When tetragonal TiAg$_{2}$Sb (space group P4/mmm) is calculated with r2SCAN+SOC, the near-Fermi-level density of states (DOS, window half-width ≈ 0.2 eV) is 0.570 states/eV per atom and the average electron speed at the Fermi level is 3.873 10⁵ m/s.

When GeSi3 (space group P2/m) is calculated with r²SCAN, the volume is 20.7 Å³ per atom.

When Ba2SrTl3S3Cl3 (space group Cm) is calculated with optPBE-vdW, the direction-averaged hole mass m$_{h}$ (harmonic mean) is 1.157 m_e and the mixing energy relative to SrTlSCl and BaTlSCl in the R3m structure is 0.381 meV atom⁻¹.

We ran r²SCAN on rhombohedral Sr$_{2}$Ir$_{3}$Ag (space group R$\bar{3}$m) and found that its formation energy from the elements is -0.22 eV/atom.

When orthorhombic CuIr$_{3}$ (space group Cmmm) is calculated with r²SCAN, the volume is 13.8 Å³ per atom.

We ran r²SCAN on antiperovskite Sr$_{3}$NSb (space group Pm$\bar{3}$m) ((001) in-plane biaxial strain of -3%, no out-of-plane cell relaxation) and found that its strain energy E$_{s}$ is 22.89 meV atom⁻¹ and its half-trace of the in-plane stress tensor (compression negative) is -4.638 GPa.

We ran HISS on tetragonal HfIr$_{4}$Al$_{3}$ (space group P4/mmm) and found that its theoretical VBM–CBM gap is 0.00 eV.

When tetragonal TiGeO$_{4}$ (space group I4$_{1}$/a) is calculated with r²SCAN, the mass density is 5.395 g/cc, the mean distance to the closest neighbouring atom is 1.806 Å, the unit cell dimension a is 4.692 Å, the c-axis lattice parameter is 10.32 Å and the average distance from the Ti site to its 8 nearest neighbors is 2.108 Å.

When WSnS2Se2 (space group P-3m1) is calculated with rVV10+SOC, the near-Fermi-level density of states (DOS, window half-width ≈ 0.2 eV) is 0.308 states/eV per atom.

We ran r2SCAN+D3(BJ) on hexagonal AgCuSi (space group P$\bar{6}$m2) and found that its formation energy from the elements is 0.23 eV/atom.

When HfRuIrAl (space group F-43m) is calculated with GGA-PBEsol, the lowest optical phonon frequency at Γ (imaginary shown as negative) is 173.5 cm^-1.

We ran MACE-MPA-0+D3(BJ) (machine-learned potential) on BaSbO3 (space group R-3) and found that its volume is 15.6 Å³ per atom.

When tetragonal ordered LaP$_{0.5}$Sb$_{0.5}$ (space group P4/mmm) is calculated with HSE, the near-Fermi-level density of states (DOS, window half-width ≈ 0.2 eV) is 0.050 states/eV per atom, the G$_{VRH}$ is 40.41 GPa, the Young's modulus (Voigt–Reuss–Hill average) is 100.2 GPa, the elastic constant C$_{11}$ is 114.7 GPa, the elastic constant C$_{12}$ is 56.38 GPa and the elastic constant C$_{13}$ is 20.95 GPa.

When orthorhombic MgZn$_{3}$Se$_{2}$Te$_{2}$ (space group Amm2) is calculated with r²SCAN, the static dielectric constant ε$_{0}$ is 9.5.

When ordered ReS₁.₂₅Se₀.₇₅ (space group Cm) is calculated with r2SCAN+D3(BJ)-ATM (remark: doubtful: the cells may differ in a second way, such as a distortion that only some of them made, so their differences needn't come from the stated change), the near-Fermi-level density of states (DOS, window half-width ≈ 0.4 eV) is 0.269 states/eV per atom.

We ran HSE06+D3(BJ) on hexagonal GaS (space group P6$_{3}$/mmc) (relaxed from the NiAs structure type) (remark: doubtful: it includes the strain energy of another functional's geometry) and found that its energy relative to the R$\bar{3}$m phase is 341.2 meV atom⁻¹.

When Hg4CdSe2Te3 (space group Imm2) (+1% biaxial strain in the (010) plane) is calculated with r²SCAN, the volume is 33.3 Å³ per atom.

When rhombohedral In$_{3}$GaAs$_{3}$Sb (space group R3m) is calculated with PET-OMat-S (machine-learned potential), the incompressibility is 47 GPa.

We ran LDA+U on ZnSiN2 (space group P3m1) (-0.75% uniaxial strain along [11-20]) and found that its theoretical minimum direct band gap is 1.082 eV.

When trigonal MgPb$_{3}$Sn$_{2}$Te$_{6}$ (space group P3m1) is calculated with HSE, the formation energy from the elements is -0.48 eV/atom.

We ran HSE on trigonal CoNiW$_{2}$As$_{4}$ (space group P$\bar{3}$m1) and found that its near-Fermi-level density of states (DOS, window half-width ≈ 0.2 eV) is 0.262 states/eV per atom, its G$_{VRH}$ is 108.2 GPa, its Young's modulus (Voigt–Reuss–Hill average) is 273.3 GPa, its elastic constant C$_{11}$ is 304.0 GPa, its elastic constant C$_{12}$ is 122.0 GPa and its elastic constant C$_{13}$ is 137.8 GPa.

We ran GGA-PBEsol on orthorhombic ZrGeO$_{4}$ (space group Cmmm) ([100] axis strained by -2.25%, remaining dimensions unchanged) and found that its theoretical VBM–CBM gap is 1.52 eV.

When orthorhombic Pt$_{2}$IrZn (space group Cmmm) is calculated with HSE12s, the near-Fermi-level density of states (DOS, window half-width ≈ 0.2 eV) is 0.522 states/eV per atom and the average electron speed at the Fermi level is 6.784 10⁵ m/s.

We ran HSE06+BSE on rhombohedral LiIn$_{2}$NbO$_{6}$ (space group R3) and found that its refractive index n at 589 nm with electron-hole interaction is 2.242.

We ran r²SCAN on tetragonal CoPdCu$_{2}$N (space group P4/mmm) (-1.5% isotropic strain within the (001) plane) and found that its DOS spin polarization near E$_{F}$ is -59.76 %, its maximum spin magnetic moment on a single atom is 1.717 Bohr magnetons and its half-trace of the in-plane stress tensor (compression negative) is -3.340 GPa.

We ran r²SCAN on orthorhombic Sc$_{2}$Ni$_{2}$Sn (space group Cmmm) and found that its mass density is 6.247 g/cc, its mean distance to the closest neighbouring atom is 2.563 Å, its unit cell dimension a is 3.906 Å, its cell parameter along the b axis is 13.37 Å, its c-axis lattice parameter is 3.320 Å and its average distance from the Sc site to its 6 nearest neighbors is 2.694 Å.

When RbSr2Ca3 (space group P4/mmm) is calculated with GGA-PBEsol, the formation energy from the elements is 0.08 eV/atom.

When tetragonal TiNiSi$_{4}$ (space group P4/mmm) is calculated with SevenNet-0 (machine-learned potential), the elastic constant C$_{44}$ is 49.47 GPa, the Poisson's ratio (Hill) is 0.378, the aggregate compressional wave velocity V$_{P}$ is 6.775 km/s, the transverse acoustic velocity v$_{T}$ in polycrystalline form is 3.005 km/s and the Debye temperature (elastic) is 408.2 K.

When monoclinic Pt$_{3}$Cu$_{2}$Ga (space group P2/m) is calculated with HSEsol, the theoretical VBM–CBM gap is 0.00 eV.

When tetragonal HfCu$_{2}$ (space group I4/mmm) is calculated with GGA-PBEsol, the ab-plane ρ × λ is 15.05 10⁻¹⁶ Ω m² and the ρλ along the c-axis is 47.44 10⁻¹⁶ Ω m².

When orthorhombic In$_{2}$SnTeO$_{8}$ (space group Cmmm) is calculated with HSE, the theoretical VBM–CBM gap is 2.56 eV.

When orthorhombic LaPd$_{2}$As$_{2}$ (space group Fmmm) is calculated with GGA-PBEsol, the unit cell dimension a is 6.044 Å, the cell parameter along the b axis is 6.055 Å, the c-axis lattice parameter is 10.39 Å, the mass density is 8.760 g/cc, the mean distance to the closest neighbouring atom is 2.669 Å and the mean separation ⟨d⟩ between lanthanum and its 16 closest neighbors is 3.320 Å.